Calculated properties

Calculations on the reaction Si-H* + AlMeCl2 → Si-AlCl2* + CH4 (ligand exchange on a hydrogen-ended surface) on Si(100)-(2×1):H (one H per dimer atom) (cell area 1.18 nm²) with transition-state theory on r2SCAN+rVV10 (remark: not checked against measurements) yield a log10 k for the surface reaction of the adsorbed reactant (k in s⁻¹, 300 °C) of 1.3 and a log10 k for the surface reaction of the adsorbed reactant (k in s⁻¹, 400 °C) of 2.9. Calculations on the etch step (*N)2(*NH)SiF + HF(g) + NH3(g) → (*N)2SiF2···*NH2 + NH3(g) (HF adding across the Si-N back bond (to *NH), with NH3 as the proton's relay) on β-Si3N4(0001) with surface densities of 6.0 NH2/nm² and 6.0 NH/nm² (1.50 nm² supercell) with transition-state theory on ωB97M-V//r2SCAN+rVV10 with a CCSD(T) cluster correction (remark: r2SCAN+rVV10 missed its lab check on barriers) yield a log10 k (k in s⁻¹) at 25 °C, starting from the adsorbed state of -19.4, a log10 k (k in s⁻¹) at 250 °C, starting from the adsorbed state of -6.0 and a log10 k (k in s⁻¹) at 600 °C, starting from the adsorbed state of 1.0. With transition-state theory on rev-vdW-DF2//r2SCAN+rVV10, we obtain for the reaction S-H* + ZnEt2 → S-ZnEt* + C2H6 (first ligand exchange) on SH/H-terminated Ge(100)-(2×1), one of each per dimer, with all SH groups on the same side of the dimer row (1.28 nm² supercell) (remark: r2SCAN+rVV10 missed its lab check on barriers) a log10 k (s⁻¹) for barrier crossing from the adsorbed state, 100 °C of 5.6, a log10 k (s⁻¹) for barrier crossing from the adsorbed state, 200 °C of 7.0, a log10 k (s⁻¹) for barrier crossing from the adsorbed state, 300 °C of 7.9 and a log10 k (s⁻¹) for barrier crossing from the adsorbed state, 400 °C of 8.6. Calculations on the reaction Ga-O-H* + Zr(NMe2)4 → Ga-O-Zr(NMe2)3* + HNMe2 (next cycle's ligand exchange; following O-H* + GaMe3 → O-GaMe2* + CH4 and then O-GaMe2* + H2O → O-GaMe(OH)* + CH4 and then O-GaMe(OH)* + H2O → O-Ga(OH)2* + CH4; the grafted Ga is bonded to one O and one OH of the surface) on hydroxylated α-cristobalite SiO2(101) (single silanols, 4.9 OH/nm²) (cell area 1.63 nm²) with transition-state theory on rev-vdW-DF2//r2SCAN+rVV10 (remark: r2SCAN+rVV10 missed its lab check on barriers; a lower path may exist; other bonds change too; the products lie above the transition state; the starting surface has a lower form) yield a log10 k for the surface reaction of the adsorbed reactant (k in s⁻¹, 100 °C) of 6.6, a log10 k for the surface reaction of the adsorbed reactant (k in s⁻¹, 200 °C) of 8.0, a log10 k for the surface reaction of the adsorbed reactant (k in s⁻¹, 300 °C) of 8.9 and a log10 k for the surface reaction of the adsorbed reactant (k in s⁻¹, 400 °C) of 9.6. Calculations on the etch step O2(g) → 2 O (each on 1 Ti) (O2 breaking its O-O bond) on adsorbate-free TiN(100) (1.16 nm² supercell) with transition-state theory on rev-vdW-DF2//r2SCAN+rVV10 (remark: not checked against measurements) yield a log10 k (k in s⁻¹) at 25 °C, starting from the adsorbed state of 10.2, a log10 k (k in s⁻¹) at 250 °C, starting from the adsorbed state of 11.6 and a log10 k (k in s⁻¹) at 600 °C, starting from the adsorbed state of 12.3. With transition-state theory on rev-vdW-DF2//r2SCAN+rVV10, we obtain for the ligand transfer O* + COF2 → O-COF* + F*, which hands F to a top Al atom (originally bonded to 3 O) on clean amorphous Al2O3 surface (1.11 nm² supercell) (remark: not checked against measurements; a higher saddle may lie on the way; one patch of a glass that a learned potential made; the saddle covers only a later part of the step) a log10 k (k in s⁻¹) at 150 °C, starting from the adsorbed state of 9.6, a log10 k (k in s⁻¹) at 250 °C, starting from the adsorbed state of 10.1 and a log10 k (k in s⁻¹) at 350 °C, starting from the adsorbed state of 10.5. With transition-state theory on rev-vdW-DF2//r2SCAN+rVV10, we obtain for the reaction Ga(C2H5)3(g) + H* → Ga(C2H5)2* + C2H6(g) (exchange with a surface group; the molecule's C atom bonds to the surface group's H atom, and the rest of the molecule stays on the surface) at a surface P atom on H-covered In0.5Ga0.5P(001)-2×2 (one H on each dimer, 1.28 nm² cell) (remark: not checked against measurements; one random arrangement of the alloy) a log10 k (s⁻¹) for barrier crossing from the adsorbed state, 400 °C of 6.4, a log10 k (s⁻¹) for barrier crossing from the adsorbed state, 550 °C of 7.6 and a log10 k (s⁻¹) for barrier crossing from the adsorbed state, 700 °C of 8.4. With transition-state theory on ωB97M-V//r2SCAN+rVV10, we obtain for the reaction O-SnMe3* + H2O → O-SnMe2(OH)* + CH4 (co-reactant's ligand exchange; following O-H* + SnMe4 → O-SnMe3* + CH4; the grafted Sn is bonded to one O of the surface) on hydroxyl-covered β-Ga2O3(010) surface bearing 5.8 terminal and 5.8 bridging OH groups nm⁻² (1.37 nm² supercell) (remark: r2SCAN+rVV10 missed its lab check on barriers) a log10 k (s⁻¹) for barrier crossing from the adsorbed state, 300 °C of -0.1 and a log10 k (s⁻¹) for barrier crossing from the adsorbed state, 400 °C of 1.7. Calculations on the ligand transfer F* + BI3 → I* + BFI2, which hands I to a top Zn atom (originally bonded to 4 F and 1 O) on fluorinated w-ZnO(10-10) (11.9 F/nm²) (1.34 nm² supercell) with transition-state theory on r2SCAN+rVV10 (remark: this method missed its lab check on barriers; a higher saddle may lie on the way; the products lie above the transition state; the surface is metastable, as it has a lower form) yield a log10 k (k in s⁻¹) at 150 °C, starting from the adsorbed state of 11.5, a log10 k (k in s⁻¹) at 250 °C, starting from the adsorbed state of 11.8 and a log10 k (k in s⁻¹) at 350 °C, starting from the adsorbed state of 12.0. Calculations on the etch step (*Ge)2(*GeH)Si(OH) + HF(g) + H2O(g) → (*Ge)2SiF(OH) + *GeH2 + H2O(g) (HF breaking the Si-Ge dimer bond, with H2O as the proton's relay) on dimer-reconstructed (100) face of Si0.5Ge0.5 with OH bound to each dimer's silicon atom and H to its germanium partner, alternating sides along the row (cleavage of the 2.46 Å bond of the Si initially coordinated by O at 1.66 Å and Ge at 2.39, 2.39 and 2.46 Å, cell area 1.22 nm²) with transition-state theory on HSE06-D3(BJ)//r2SCAN+rVV10 (remark: r2SCAN+rVV10 missed its lab check on barriers; one random arrangement of the alloy) yield a log₁₀ of the surface reaction rate constant k (s⁻¹) from the adsorbed state at 25 °C of -5.7, a log₁₀ of the surface reaction rate constant k (s⁻¹) from the adsorbed state at 250 °C of 1.1 and a log₁₀ of the surface reaction rate constant k (s⁻¹) from the adsorbed state at 600 °C of 4.7. Calculations on the etch step *Ta + *Cl → TaCl(g) (the Ta is an adatom, and takes Cl from the terrace) on Ta(110) with 0.8 Cl per nm² on its terrace (1.23 nm² cell) with transition-state theory on r2SCAN+rVV10 (remark: not checked against measurements; a higher saddle may lie on the way; the products lie above the transition state) yield a log10 k for crossing the barrier at 25 °C (k in s⁻¹) of -0.9, a log10 k for crossing the barrier at 250 °C (k in s⁻¹) of 5.0 and a log10 k for crossing the barrier at 600 °C (k in s⁻¹) of 8.2. Calculations on the reaction CH3* + H* → CH4(g) (recombinative desorption) at two top atoms that face each other across a trough (Ga-CH3 and As-H) on otherwise unpassivated GaAs(110) surface (1.35 nm² supercell) with transition-state theory on RPBE//r2SCAN+rVV10 (remark: r2SCAN+rVV10 missed its lab check on barriers) yield a log10 k (k in s⁻¹) at 400 °C of 4.0, a log10 k (k in s⁻¹) at 550 °C of 5.6 and a log10 k (k in s⁻¹) at 700 °C of 6.7. Calculations on the etch step PF3(g) → F (on 2 Zr) + PF2 (on 1 O and 1 Zr), with the surface's Zr-O parted (PF3 breaking its P-F bond) on ZrO2(001) (monoclinic phase, bare surface) (1.07 nm² supercell) with transition-state theory on ωB97M-V//r2SCAN+rVV10 (remark: not checked against measurements; the surface is metastable, as it has a lower form) yield a log10 k (k in s⁻¹) at 25 °C, starting from the adsorbed state of 11.0, a log10 k (k in s⁻¹) at 250 °C, starting from the adsorbed state of 11.5 and a log10 k (k in s⁻¹) at 600 °C, starting from the adsorbed state of 11.8. Calculations on the etch step (*NH)(*O)SiF2 + HF(g) + NH3(g) → (*NH)SiF3 + *OH + NH3(g) (HF breaking the Si-O back bond, with NH3 as the proton's relay; once the site has reacted with 1 HF) on Si2N2O (amorphous, surface groups per nm²: 1.7 NH2, 3.4 OH, 3.4 NH) (at the Si that loses its 1.62 Å bond, starting from F at 1.58 and 1.60 Å, O at 1.62 Å and N at 1.68 Å, 1.18 nm² surface cell) with transition-state theory on r2SCAN+rVV10 (remark: this method missed its lab check on barriers; a higher saddle may lie on the way; a proton is already shared or passed in the adsorbed state; its edge-sharing tetrahedra may be unusually reactive; one patch of a glass that a learned potential made; one site of one small amorphous model; the surface is metastable, as it has a lower form) yield a log₁₀ of the surface reaction rate constant k (s⁻¹) from the adsorbed state at 25 °C of -17.7, a log₁₀ of the surface reaction rate constant k (s⁻¹) from the adsorbed state at 250 °C of -5.3 and a log₁₀ of the surface reaction rate constant k (s⁻¹) from the adsorbed state at 600 °C of 1.3. With transition-state theory on rev-vdW-DF2//r2SCAN+rVV10, we obtain for the ligand transfer F* + TiCl4 → Cl* + TiFCl3, which hands Cl to the added Al atom (originally bonded to 5 F; already with 2 Cl in place of as many F) on α-AlF3(01-12) + 1 AlF3 (1.92 nm² supercell) (remark: r2SCAN+rVV10 missed its lab check on barriers; a higher saddle may lie on the way; a lower path may exist; other bonds change too; the barrier may be largely the molecule's release from another site; the products lie above the transition state) a log10 k (k in s⁻¹) at 150 °C, starting from the adsorbed state of 4.9, a log10 k (k in s⁻¹) at 250 °C, starting from the adsorbed state of 6.5 and a log10 k (k in s⁻¹) at 350 °C, starting from the adsorbed state of 7.6. With transition-state theory on HSE06-D3(BJ)//r2SCAN+rVV10, we obtain for the reaction Cl* + H* → HCl(g) (recombinative desorption) at neighbouring atoms of two dimers in one row (Ge-Cl and Ge-H) on otherwise bare Ge0.875Sn0.125(001)-2×1 surface, biaxially strained by −1.9% to match the in-plane lattice of Ge (2.56 nm² supercell) (remark: r2SCAN+rVV10 missed its lab check on barriers; a state with two lone dangling bonds may have a lower, spin-polarized form; one random arrangement of the alloy; the products lie above the transition state; the saddle may be that of another motion) a log10 k (k in s⁻¹) at 300 °C of 1.9, a log10 k (k in s⁻¹) at 400 °C of 3.8 and a log10 k (k in s⁻¹) at 500 °C of 5.2. With transition-state theory on HSE06-D3(BJ)//r2SCAN+rVV10, we obtain for the reaction H2O(g) + H* → OH* + H2(g) (exchange with a surface group; the molecule's H atom bonds to the surface group's H atom, and the rest of the molecule stays on the surface) at a surface Al atom on otherwise unpassivated AlN(10-10) surface (1.23 nm² supercell) (remark: not checked against measurements) a log10 k (s⁻¹) for barrier crossing from the adsorbed state, 1100 °C of 11.3, a log10 k (s⁻¹) for barrier crossing from the adsorbed state, 1350 °C of 11.6 and a log10 k (s⁻¹) for barrier crossing from the adsorbed state, 1600 °C of 11.9. With transition-state theory on RPBE//r2SCAN+rVV10, we obtain for the reaction SiH2(g) + NH2* → NH(SiH3)* (insertion in a surface bond) at a surface In atom on otherwise hydrogen-covered InN(0001) surface (θ(H) = 3/4, H adsorbed on a neighbouring In atom, in-plane cell area 1.30 nm²) (remark: not checked against measurements; a higher saddle may lie on the way; the surface rearranged as it relaxed) a log10 k (s⁻¹) for barrier crossing from the adsorbed state, 400 °C of -8.0, a log10 k (s⁻¹) for barrier crossing from the adsorbed state, 550 °C of -4.0 and a log10 k (s⁻¹) for barrier crossing from the adsorbed state, 700 °C of -1.2. Calculations on the reaction Al (second layer) + Ge (top layer) → Al (top layer) + Ge (second layer) (direct exchange between the top two layers; the two bonded atoms swap places directly, with no adatom or vacancy to help) on clean Si(001)-2×1, with its top layer of Ge (2.36 nm² cell) with transition-state theory on RPBE//r2SCAN+rVV10 (remark: not checked against measurements; the reference surface relaxed to a lower form) yield a log10 k (k in s⁻¹) at 400 °C of 6.8, a log10 k (k in s⁻¹) at 600 °C of 8.4, a log10 k (k in s⁻¹) at 800 °C of 9.4 and a log10 k (k in s⁻¹) at 1000 °C of 10.1. With transition-state theory on r2SCAN+rVV10, we obtain for the reaction C2H5* → H* + C2H4(g) (β-hydride elimination; the group's β H atom goes to a surface As atom that is bonded to its site) at a threefold atom at the trench's edge and the dimer atom that it bears (In-C2H5 and bare As) on otherwise clean InAs(001)-β2(2×4) (2.96 nm² cell) (remark: not checked against measurements) a log10(k/s⁻¹) from the start of the reaction path at 400 °C of 3.7, a log10(k/s⁻¹) from the start of the reaction path at 550 °C of 5.4 and a log10(k/s⁻¹) from the start of the reaction path at 700 °C of 6.5. With transition-state theory on HSE06-D3(BJ)//r2SCAN+rVV10, we obtain for the ligand transfer Cl* + Zn(C2H5)2 → C2H5* + ZnCl(C2H5), which hands C2H5 to a top Ga atom (originally bonded to 3 N and 2 Cl) on GaN(0001) with three Cl for every four top Ga atoms (1.05 nm² supercell) (remark: r2SCAN+rVV10 missed its lab check on barriers; the polar slab has an unscreened field) a log10 of the rate constant for crossing the barrier from the initial state, in s⁻¹, at 150 °C of 0.8, a log10 of the rate constant for crossing the barrier from the initial state, in s⁻¹, at 250 °C of 2.7 and a log10 of the rate constant for crossing the barrier from the initial state, in s⁻¹, at 350 °C of 4.0. With transition-state theory on r2SCAN+rVV10, we obtain for the reaction HfCl4 → HfCl3* + Cl* (dissociative adsorption) on bare monoclinic WO3(001) (1.08 nm² cell) (remark: this method missed its lab check on barriers; the saddle may be that of another motion) a log10 k (s⁻¹) for barrier crossing from the adsorbed state, 100 °C of 5.6, a log10 k (s⁻¹) for barrier crossing from the adsorbed state, 200 °C of 7.0, a log10 k (s⁻¹) for barrier crossing from the adsorbed state, 300 °C of 7.9 and a log10 k (s⁻¹) for barrier crossing from the adsorbed state, 400 °C of 8.5. Calculations on the reaction Ru(EtCp)2 → C14H17Ru* + H* (dissociative adsorption) on clean Ir(111) (1.02 nm² supercell) with transition-state theory on r2SCAN+rVV10 (remark: this method missed its lab check on barriers; a lower path may exist; other bonds change too) yield a log10 k (s⁻¹) for barrier crossing from the adsorbed state, 100 °C of 3.8, a log10 k (s⁻¹) for barrier crossing from the adsorbed state, 200 °C of 5.7, a log10 k (s⁻¹) for barrier crossing from the adsorbed state, 300 °C of 6.9 and a log10 k (s⁻¹) for barrier crossing from the adsorbed state, 400 °C of 7.7. With transition-state theory on rev-vdW-DF2//r2SCAN+rVV10, we obtain for the reaction O-H* + AlMe3 → O-AlMe2* + CH4 (first ligand exchange) on hydroxylated (0001) slab of hexagonal La2O3 bearing 10.0 OH per square nanometer of surface (1.20 nm² supercell) (remark: r2SCAN+rVV10 missed its lab check on barriers) a log10 k (s⁻¹) for barrier crossing from the adsorbed state, 100 °C of 3.4, a log10 k (s⁻¹) for barrier crossing from the adsorbed state, 200 °C of 5.3, a log10 k (s⁻¹) for barrier crossing from the adsorbed state, 300 °C of 6.5 and a log10 k (s⁻¹) for barrier crossing from the adsorbed state, 400 °C of 7.4.